First-principles data

Na3Fe4O8 in P-1; r2SCAN+U+rVV10; E_form -1.68 eV per atom
CrMnSi₂ in P2₁, (0 1 0) surface; r2SCAN+rVV10; surface formation energy 2.25 J m⁻²
SrTi4Zn in P-3m1, no spin; r2SCAN+rVV10; density ρ 4.10 g cm⁻³; cohesive energy 3.91 eV per atom; DOS at the Fermi level 0.835 per eV per atom
Li2MgSiTe4 in Pmn21; HSE06; net spin moment 0.00 μB/atom
TlBi2 in P6/mmm; r2SCAN+rVV10; average volume per atom 31.2 Å3/atom
ThSi (thorium monosilicide) in I4₁/amd, (1 1 2) surface; r2SCAN+rVV10; surface formation energy 1.29 J m⁻²
GdBi18Sb5Se36 in Pm; HSE06; theoretical bandgap 1.25 eV
beta-tantalum oxynitride in P2₁/c, (0 1 1) surface; r2SCAN; surface formation energy 1.84 J m⁻²
Sr₂ZrSnSi₂O₁₀ in P2₁/c; HSE06 (remark: without LO-TO splitting); highest Γ-point phonon frequency 986 1/cm
Zr₄CuC₂ in P6₃/mmc; r2SCAN; density ρ 6.49 g cm⁻³; energy above the convex hull of competing phases 133 meV atom⁻¹; cohesive energy 6.53 eV per atom; DOS at the Fermi level 0.88 per eV per atom
AlN (aluminum nitride) in F4̄3m; r2SCAN; E_form -1.62 eV per atom [experiment: AlN (wurtzite, P63mc): formation enthalpy = -318.4 kJ/mol (300 K)]
Ca₂Ni₃O₈ in P4₃32; r2SCAN+U+rVV10; E_form -1.44 eV per atom
AcAgO₃ in Pnma; r2SCAN; B_0 97 GPa
Y₅Se₂S₅ in C2/m, (0 0 1) surface; r2SCAN; r2SCAN-calculated energy of nondissociative adsorption of NH₃ -1.24 eV
CaTbAlTe₄ in Pnma, (0 1 1) surface; r2SCAN+rVV10; surface formation energy 0.58 J m⁻²
Ba₄Nb₃O₁₂ in P6₃mc; r2SCAN; theoretical bandgap 0.00 eV